Simulation summary

Crystal; Case; Theory; Remark; Electric quadrupole coupling constant C_Q of the ²H nucleus [MHz]; EFG tensor asymmetry
low-density a-InGaZnO4 (ρ = 5.53 g/cm³); "H atom (neighbours In at 1.83 Å (which has 4 O), In at 2.13 Å (4 O); nearest O at 2.55 and 2.58 Å) at an O vacancy holding two H (charge +2; as one H on metal and a hydroxyl; the missing O was bonded to 2 In and 2 Zn; nearest metals In at 1.9 Å, In at 2.1 Å, Zn at 2.4 Å, Zn at 3.1 Å and Ga at 3.6 Å)"; HSE06 on r²SCAN geometries; "such values missed their lab check, which had only other elements; a learned potential made the glass"; 0.054; 0.05